Simulation summary

Within r²SCAN, H substituting for O in LiFeC2O6 (space group R-3) (1 in 24) (remark: not the ground state) is found to have a unit cell dimension a of 4.638 Å, a unit-cell edge length c of 15.02 Å, an average distance from the dopant site to its nearest neighbor of 1.106 Å and an atomic volume change ΔΩ/Ω0 of 1.064 %.

Within r²SCAN, trigonal ordered Hf₀.₅Ti₁.₅CAs (space group P3m1) is found to have a unit cell dimension a of 3.279 Å, a unit-cell edge length c of 11.97 Å, a D_calc of 7.389 g/cm^3, a mean NN distance of 2.312 Å and a minimum distance between any two atoms of 2.201 Å.

Within GGA-PBEsol, Co13Ga3 (space group Amm2) is found to have a unit cell dimension a of 7.153 Å, a b of 6.771 Å and a unit-cell edge length c of 7.179 Å.

Within r²SCAN, cubic Cu₆O₈Zn (space group Fm3̄m) is found to have a unit cell dimension a of 9.002 Å.